First-principles data

crystal, symmetry, theory, remark, result, experiment
AgSiF5, I-4, r²SCAN+rVV10, -, heat of formation -2.8 eV/atom, -
strontium niobium nitride Sr2NbN3, Cmc21, "an independent-particle absorption spectrum (r²SCAN, shifted to HSE06's gap)", -, refractive-index anisotropy at 589 nm 0.098; real part of the complex refractive index at 589 nm 2.39; calculated absorption onset offset E_onset − Eg 0.26 eV, -
tetragonal LiYO2, I41/amd, r²SCAN, without LO-TO splitting, top zone-centre optical mode 510 cm-1, -
orthorhombic Y2TiO5, Pnma, HSE, -, net spin moment 0.0 μB/atom, -
beta-Rh2O3, -, HSE, -, calculated bandgap 2.4 eV, band gap 1.2 eV (III)
SrPd2Cd2, I4/mmm, r²SCAN, -, width of the hyperbolic energy window 0.00 eV; CIELAB chroma C*ab 8; L* value 82; CIELAB a* 1; b* value 8; plasma energy (minimum over polarisation directions) 4.34 eV, -
tetragonal ZrOS, P4/nmm, "a calculation of effective masses (r²SCAN on HSE06's structure, without spin-orbit coupling)", -, minimum eigenvalue of the hole effective-mass tensor 0.46 m0; effective hole mass mh* along the direction of largest mass 1.09 m0; energy separation between the highest and second-highest valence bands at the VBM k-point 0.00 eV; minimum interband spacing to the next-higher band over near-edge electron states 0.81 eV; closest approach in energy of the top valence band to the next lower band around the VBM 0.00 eV; average effective mass of the heavier carrier (r2SCAN) 0.57 m0, -
calcium tin telluride CaSnTe2, R-3m, r²SCAN+rVV10, -, net spin moment 0.0 μB/atom, -
TaP, P63/mmc, r²SCAN, -, crystallographic density Dx 11.22 g/cm3; energy above the convex hull of competing phases 104 meV/atom; cohesive energy per atom 6.60 eV/atom; total density of states (TDOS) at EF 0.40 per eV per atom, TaP (I41md): density 11.143 g/cm³ (X-ray)
B4 ZnO, -, HSE, -, calculated bandgap 2.5 eV, band gap 3.2 eV (bulk)
cerium thorium oxide CeThO4, P4/mmm, r²SCAN+D4, -, heat of formation -4.0 eV/atom, -
CuPt-type InGaP2, -, "an independent-particle absorption spectrum (r²SCAN, shifted to HSE06's gap)", -, photon energy at which the absorption coefficient reaches 1 μm⁻¹ 1.65 eV; electronic contribution to the relative permittivity at the independent-particle level 9.09; polarization anisotropy of the absorption onset 0.18 eV; calculated absorption onset offset E_onset − Eg 0.17 eV, -
Co-Rh-Zn compound CoRh2Zn, Fm-3m, r²SCAN, -, energy gain of the FM state over the most stable alternative spin configuration 80 meV per magnetic atom, -
PbMgF6, R-3, r²SCAN, -, phonon-renormalised electron mass (Fröhlich polaron) 2.376 m0; Fröhlich αe 4.28; Eb of the large electron polaron 213.0 meV; mode-averaged longitudinal polar-optical phonon energy 47 meV; optical dielectric constant entering the Fröhlich polaron model 2.30; static relative permittivity εs entering the polaron model 5.9, -
strontium lead sulfide Sr3PbS4, I4/mmm, r²SCAN, -, net spin moment 0.0 μB/atom, -
SnF3, R-3, HSE, -, calculated minimum direct band gap 4.74 eV, -